Compound; Space group; Case; Method; Result
SnGeSiO₆; P312, No. 149; under biaxial strain of -3% in the (0001) plane; optB88-vdW; "energy relative to the unstrained structure 28.67 meV atom⁻¹; ⟨σ∥⟩ (tension positive) -15.65 GPa"
Rb₃RhH₆; Fm-3m, No. 225; -0.8% strain applied along the [110] axis; r²SCAN; "energy relative to the unstrained structure 0.119 meV atom⁻¹; stress along the uniaxial loading direction (positive for tension) -0.292 GPa"
MgZn3O4; Cmmm; -1.2% uniaxial strain along [100]; rigid-ion Morse (force field); "energy relative to the unstrained structure 1.188 meV atom⁻¹; stress along the uniaxial loading direction (positive for tension) -3.498 GPa"
layered LCO; -; +3.6% strain along [1-100], no Poisson relaxation; GGA-PBEsol; "energy relative to the unstrained structure 11.18 meV atom⁻¹; stress along the uniaxial loading direction (positive for tension) 12.30 GPa"
InGa₃P₃As; Amm2, No. 38; -1% strain applied along the [001] axis; r²SCAN; "energy relative to the unstrained structure 0.599 meV atom⁻¹; stress along the uniaxial loading direction (positive for tension) -0.856 GPa"
layered hexagonal MgMoN₂; -; +2% strain applied along the [0001] axis; r2SCAN+SOC; "energy relative to the unstrained structure 6.262 meV atom⁻¹; stress along the uniaxial loading direction (positive for tension) 10.32 GPa"
Li₃ClI₂; Imm2, No. 44; under biaxial strain of +0.75% in the (001) plane; GGA-PBEsol; "energy relative to the unstrained structure 0.130 meV atom⁻¹; ⟨σ∥⟩ (tension positive) 0.101 GPa"
Ac₂SeSBr₂; P-4m2, No. 115; +1.5% (001) biaxial strain, out-of-plane dimension fixed; PET-OMat-S (machine-learned potential); "energy relative to the unstrained structure 5.032 meV atom⁻¹; ⟨σ∥⟩ (tension positive) 1.549 GPa"
SnPtS2Se2; C2/m; -0.8% uniaxial strain along [001]; r2SCAN+D3(BJ); "energy relative to the unstrained structure 0.628 meV atom⁻¹; stress along the uniaxial loading direction (positive for tension) -1.044 GPa"
Mg₃TaN₃; Cmcm, No. 63; under biaxial strain of +2% in the (100) plane; r2SCAN+SOC; "energy relative to the unstrained structure 3.516 meV atom⁻¹; ⟨σ∥⟩ (tension positive) 1.884 GPa"
Ga₂SSe₂; Imm2, No. 44; under biaxial strain of +2% in the (001) plane; PET-OMat-S (machine-learned potential); "energy relative to the unstrained structure 4.235 meV atom⁻¹; ⟨σ∥⟩ (tension positive) 1.255 GPa"
LiZrSe2; P-3m1; -1.5% uniaxial strain along [0001]; MACE-MPA-0 (machine-learned potential); "energy relative to the unstrained structure 1.359 meV atom⁻¹; stress along the uniaxial loading direction (positive for tension) -1.419 GPa"